Simulation summary

Formula, Space group, System, Method, Result
Cu2Rh3Lu3Mg, Amm2, +0.8% equibiaxial strain in (001), DFT (r2SCAN), "density of states within about 0.2 eV of the Fermi level 0.401 states/eV per atom; energy relative to the unstrained cell 0.906 meV/atom; mean in-plane stress, positive in tension 1.190 GPa"
Co4ZnGa3, P4/mmm, -, DFT (LDA), calculated band gap 0.00 eV
Sn2FeLiO6, R3, parallel magnetic moments, hybrid DFT (HSE06), calculated band gap 3.48 eV
PdCs2F3Br, Amm2, "under biaxial strain of -2.25% in the (001) plane, other dimensions fixed", HSE12s, calculated smallest direct gap 3.720 eV